Calculated properties

| compound | symmetry | case | method | remark | result | experiment |
|---|---|---|---|---|---|---|
| tetragonal AgInGa5 | P4/mmm, No. 123 | - | DFT (PBEsol) | without LO-TO splitting | highest-frequency Γ mode without LO–TO splitting 164 1/cm | - |
| tetragonal CdHgS2 | P4/mmm, No. 123 | - | MN12-L | - | DOS within ~0.2 eV of EF 0.232 states/eV per atom; average Fermi velocity 4.919 10⁵ m/s | - |
| C9H3Br2NO2S | C2/c | - | DFT-LDA | doubtful: it includes the strain energy of another functional's geometry | formation energy -0.07 eV per atom | - |
| rhombohedral C4F6 | R-3m, No. 166 | (0001)-plane biaxial strain: +2% | HSE06+D3 | - | computed bandgap 7.74 eV | - |
| tetragonal InMnRh2 | P4/mmm, No. 123 | - | DFT (PBEsol) | - | formation energy -0.26 eV per atom | - |
| Hf2VS2Se4 | P-3m1 | -1.6% uniaxial strain along [0001] | r2SCAN+D3(BJ) | - | atomic volume 22.4 Å3/atom | - |
| monoclinic C6H2F4O2 | P21/c, No. 14 | external pressure of 0.5 GPa | r2SCAN+rVV10 | - | atomic volume 9.8 Å3/atom | - |
| SnMgS2 | I-42d | - | DFT-LDA | - | computed direct band gap 1.243 eV | - |
| monoclinic C7H5As | Pc, No. 7 | - | rVV10 | - | computed direct band gap 2.572 eV | - |
| monoclinic Nb3VCo2Si4 | C2, No. 5 | - | HSE06 hybrid DFT | - | atomic volume 13.5 Å3/atom | - |
| tetragonal Ba5Bi2OSe | P4/mmm, No. 123 | - | r2SCAN meta-GGA | - | 50th-percentile optical transition energy 3.694 eV | - |
| rhombohedral Ir2Co5 | R-3m, No. 166 | - | PET-OMat-S (machine-learned potential) | - | G_VRH 118.1 GPa; Young's modulus (Voigt–Reuss–Hill average) 299.6 GPa; elastic modulus C11 426.7 GPa; elastic modulus C12 138.7 GPa; elastic modulus C13 106.0 GPa; elastic modulus C33 387.9 GPa | - |
| rhombohedral IrF3 | R-3c, No. 167 | - | DFT (PBEsol) | doubtful | mean high-frequency relative permittivity 6.803; polarization-averaged long-wavelength refractive index 2.608 | - |
| hexagonal CdO | P63mc, No. 186 | - | MACE-MPA-0 (machine-learned potential) | - | formation energy -1.14 eV per atom | CdO (cubic, Fm-3m): formation enthalpy -258.4 kJ/mol (298 K) |
| LaAgZn2 | Fm-3m | on the lattice of ZrAgZn2 | r2SCAN meta-GGA | - | ⟨dNN⟩ 2.784 Å; La-site bond length averaged over the 8 nearest neighbours 2.784 Å | - |
| tetragonal IrGa4Al | I4/mcm, No. 140 | (001)-plane biaxial strain: -1.2% | r2SCAN meta-GGA | - | strain energy 2.546 meV/atom; mean in-plane stress (negative in compression) -2.021 GPa | - |